{"formula": "WNbO₄", "sg": "Pm", "xc": "DFT-LDA", "remark": "doubtful: it includes the strain energy of another functional's geometry", "NbO₂–WO₂ mixing energy (R3m endmembers as reference) [meV atom⁻¹]": -9.640}